First-principles data

Within HSE12, MgHg2ZnTe4 (Pmm2) is found to have an isotropic aggregate V_S of 1.646 km/s and a Θ_D (elastic) of 171.0 K.
Na2PbGeTe2Se2 (Fmm2) was studied in GGA-PBEsol, where its isotropic aggregate V_S equals 1.173 km/s, its Θ_D (elastic) equals 130.9 K and its harmonic mean of the directional hole effective masses equals 0.413 m_0.
Within DFT-LDA, RbKTl2Br2Cl2 (P2/m) is found to have an isotropic aggregate V_S of 1.373 km/s and a Θ_D (elastic) of 143.2 K.
Within MACE-MPA-0 (machine-learned potential), AgAu3Sn (Cm, No. 8) is found to have an isotropic aggregate V_S of 0.885 km/s and a Θ_D (elastic) of 112.0 K.
Within SevenNet-0 (machine-learned potential), Cu3SbTeS3 (R3m, No. 160) is found to have an isotropic aggregate V_S of 1.198 km/s and a Θ_D (elastic) of 144.9 K.
MgSc3FeCo (I4/mmm, No. 139) was studied in PET-OMat-S (machine-learned potential), where its isotropic aggregate V_S equals 3.025 km/s and its Θ_D (elastic) equals 382.4 K.
Within r²SCAN, AuCu (R-3m) is found to have an isotropic aggregate V_S of 1.462 km/s and a Θ_D (elastic) of 200.4 K.
Within EAM (force field), Ag3Au5 (Amm2, No. 38) is found to have an isotropic aggregate V_S of 1.425 km/s and a Θ_D (elastic) of 187.2 K.
Cu2CrInO4 (C2/m, No. 12) was studied in r²SCAN (remark: not the ground state), where its isotropic aggregate V_S equals 2.843 km/s and its Θ_D (elastic) equals 413.1 K.
Na2SnGeCl6 (R3) was studied in PET-MAD-S 1.6 (machine-learned potential), where its isotropic aggregate V_S equals 1.251 km/s and its Θ_D (elastic) equals 132.8 K.
InGa2NAs2 (Imm2, No. 44) was studied in GGA-PBEsol, where its isotropic aggregate V_S equals 2.624 km/s and its Θ_D (elastic) equals 321.9 K.
Within GGA-PBEsol, Cs2Al2P2S (C2/m, No. 12) is found to have an isotropic aggregate V_S of 2.369 km/s and a Θ_D (elastic) of 259.9 K.
Ca8CoPt (Fm-3m) was studied in GGA-PBEsol, where its isotropic aggregate V_S equals 2.373 km/s and its Θ_D (elastic) equals 243.8 K.
Al3P2As (P3m1) was studied in GGA-PBEsol, where its isotropic aggregate V_S equals 3.928 km/s and its Θ_D (elastic) equals 470.2 K.
Within DFT-LDA, AuGaS2 (Cc, No. 9) is found to have an isotropic aggregate V_S of 1.719 km/s and a Θ_D (elastic) of 210.3 K.
Within GGA-PBEsol, Na2AgTlBr2Cl4 (P1, No. 1) is found to have an isotropic aggregate V_S of 1.319 km/s and a Θ_D (elastic) of 149.5 K.